Formula, System, Theory, Remark, Oxygen-17 quadrupolar coupling C_Q [MHz]
a-InGaZnO4 cooled at a rate of 3 × 10¹² K/s, "O atom (bonded to 1 Ga and 3 Zn; to 1 In, 1 Ga and 2 Zn without the defect; 2.59 Å from the defect) at interstitial H (charge -1; as H on metal; nearest metals In at 1.8 Å, Zn at 1.9 Å, Zn at 2.1 Å, Zn at 2.3 Å and In at 3.2 Å)", HSE06 on r²SCAN geometries, such values missed their lab check; a learned potential made the glass; usually not the lowest form at this charge; includes a lasting rearrangement of the glass, 2.89